First-principles data

baddeleyite-type hafnia, As_{O}, charge 0, spin 1/2, on the O site with 3 Hf at a mean 2.08 Å, about C1 symmetry, nucleus: O with 3 Hf at 2.07 to 2.21 Å, 2.59 Å from the atom with the most spin / HSE06 (remark: this charge is never the stable one) / Fermi contact hyperfine coupling a_iso of ¹⁷O -18.2 MHz / uniaxial hyperfine constant b of the oxygen-17 nucleus (A∥ = a + 2b) -7.20 MHz / net spin within the atom's Voronoi cell 0.046 electrons / net s-electron spin within the atom's projector augmented-wave sphere 0.002 electrons / Np↑ − Np↓ in the atom's PAW sphere 0.035 electrons
α-quartz SiO2 (P3221), Sn on Si's site next to a vacancy of O, charge -1, spin 1/2, about C1 symmetry, nucleus: O with 2 Si at 1.61 to 1.64 Å, 3.66 Å from the atom with the most spin / HSE06 / Fermi contact hyperfine coupling a_iso of ¹⁷O -26.1 MHz / uniaxial hyperfine constant b of the oxygen-17 nucleus (A∥ = a + 2b) -3.25 MHz / ¹⁷O quadrupole coupling constant -5.18 MHz / η_EFG 0.27 / net spin within the atom's Voronoi cell 0.019 electrons / net s-electron spin within the atom's projector augmented-wave sphere 0.003 electrons